Computed values

1. Pd₇Cd (Fm3̄m, no. 225): r2SCAN longitudinal wave speed cL in a polycrystal 4.480 km/s, transverse sound velocity vt of the polycrystalline aggregate 1.999 km/s, θD^el 269.7 K
2. Pb₅SnTe₆ (C2/m, no. 12): r2SCAN (remark: doubtful) electron band mass 0.15 m_e
3. antifluorite magnesium germanide: SevenNet-0 (machine-learned potential) longitudinal wave speed cL in a polycrystal 4.947 km/s, transverse sound velocity vt of the polycrystalline aggregate 2.568 km/s, θD^el 305.3 K; vs experimental value: Debye temperature = 363 K (300 K)
4. H-phase Ti₂AlC, uniaxial strain ε = -1% along [0001]: MS-PBEl calculated bandgap 0.0 eV; vs experimental value: unstrained Ti2AlC (MAX phase, P63/mmc): band gap = 0 eV (a metal, no gap)
5. RbCuF₆ (R3̄, no. 148): HSE06 theoretical density 3.394 g/cm3, mean nearest-neighbour (NN) spacing 1.917 Å, c lattice constant 7.515 Å
6. Fe₃Co₄Sn₂ (P3̄m1, no. 164): SevenNet-l3i5 (machine-learned potential) lowest q = 0 optical phonon frequency ν_opt (minus sign if imaginary) 51.79 cm-1
7. Nb₂Fe₂In (P4/mbm, no. 127): MACE-MPA-0 (machine-learned potential) atomic volume 15 Å³/atom
8. Zr₂ZnC (P6₃/mmc, no. 194): PBEsol density of states within about 0.2 eV of the Fermi energy 0.761 states/eV per atom
9. RbTaBr₆ (R3̄m, no. 166), lattice parameters set to RbTaCl₆ values: PBEsol harmonic mean of the directional hole effective masses 1.028 m_e
10. La₂Ni₂SnSiAs₂ (P4mm, no. 99), (001) biaxial strain, ε = +1%: PBEsol+DMFT maximum PM-phase persistent d-shell moment 0.070 μ_B, maximum short-time (τ = 0) d-shell moment 0.976 μ_B, mass enhancement m*/m 1.144
11. ZrIr₈ (I4/mmm, no. 139): r2SCAN density of states within about 0.2 eV of the Fermi energy 1.090 states/eV per atom
12. Ga2AlP3 (Cm), +2% biaxial strain in the (010) plane, other dimensions held: r2SCAN mean nearest-neighbour (NN) spacing 2.385 Å, minimum first-shell distance around Al 2.382 Å, longest Al–neighbour distance in the first coordination sphere 2.416 Å